Computed values

Ge5Si2C9 in Pm, neutral Ge interstitial, 32-atom cell / HSE / D(E) averaged from about 0.4 eV below to about 0.4 eV above EF 0.092 states/eV per atom
MoAl₅ in No. 15, Co on the Al site (next to 9 Al and 3 Mo), 1 out of 30 / r²SCAN / D(E) averaged from about 0.4 eV below to about 0.4 eV above EF 0.231 states/eV per atom / spin polarization P close to the Fermi level -13.16 % / net spin magnetisation per cell 1.478 μB / largest on-site spin moment 1.336 μB
ScHf₂Si₂ in No. 127, As on the Si site, 1 out of 12 / HSE / D(E) averaged from about 0.4 eV below to about 0.4 eV above EF 0.588 states/eV per atom
CrB-type yttrium monosilicide / HSEsol / D(E) averaged from about 0.4 eV below to about 0.4 eV above EF 0.420 states/eV per atom
Pd₃In in No. 221, Nb on the In site, 1 out of 8 / GGA-PBEsol / D(E) averaged from about 0.4 eV below to about 0.4 eV above EF 0.643 states/eV per atom
Mn₂CoGa in No. 216, Ti on the Co site, with 12.5% titanium / GGA-PBEsol (remark: doubtful) / D(E) averaged from about 0.4 eV below to about 0.4 eV above EF 0.684 states/eV per atom / spin polarization P close to the Fermi level 34.45 % / net spin magnetisation per cell 12.4 μB / largest on-site spin moment 2.593 μB
Ta₆GeSe₁₁ in No. 143, widely separated impurity pair / rVV10 / D(E) averaged from about 0.4 eV below to about 0.4 eV above EF 0.693 states/eV per atom / E(pair) − E(isolated defects) -0.122 eV
TaMoN in No. 129, La on the Ta site, with 12.5% lanthanum / r²SCAN / D(E) averaged from about 0.4 eV below to about 0.4 eV above EF 0.261 states/eV per atom
L12 MnNi₃, Co on the Ni site, 1 out of 24 / GGA-PBEsol / D(E) averaged from about 0.4 eV below to about 0.4 eV above EF 1.179 states/eV per atom / spin polarization P close to the Fermi level 17.48 % / net spin magnetisation per cell 36.93 μB / largest on-site spin moment 3.028 μB
PdSn5 in Fmmm, Ga substituting for Sn (site 1 of 3), 1 in 20 / LDA / D(E) averaged from about 0.4 eV below to about 0.4 eV above EF 0.417 states/eV per atom
Ta₂NbB₆ in No. 162, neutral vacant B site, 27-atom supercell / r²SCAN / D(E) averaged from about 0.4 eV below to about 0.4 eV above EF 0.258 states/eV per atom
D022 tantalum trialuminide, Nb on the Al site (site 1 of 2), 1 out of 27 / GGA-PBEsol / D(E) averaged from about 0.4 eV below to about 0.4 eV above EF 0.283 states/eV per atom
Hf₂TiMoSi₂ in No. 11 / r²SCAN / D(E) averaged from about 0.4 eV below to about 0.4 eV above EF 0.595 states/eV per atom
TaPd₉Zn₂ in No. 123, neutral Ta on the Zn site, 48-atom supercell / r²SCAN / D(E) averaged from about 0.4 eV below to about 0.4 eV above EF 0.570 states/eV per atom
Ni₉SiSb₂ in No. 123, neutral Sb on the Si site, 48-atom supercell / r2SCAN+rVV10 / D(E) averaged from about 0.4 eV below to about 0.4 eV above EF 0.672 states/eV per atom
Sn₃Si₄ in No. 12, neutral interstitial Sn, 42-atom supercell / LDA (remark: doubtful: the cell, or its vacuum, may be too small for this result) / D(E) averaged from about 0.4 eV below to about 0.4 eV above EF 0.146 states/eV per atom